r²SCAN run on SrMn2GaGe (space group I4mm, tetragonal) finished: shear modulus = 45 GPa, Young's modulus = 107 GPa
r2SCAN+U run on NiTeO4 (space group Pnc2, orthorhombic) finished: shear modulus = 96 GPa, Young's modulus = 241 GPa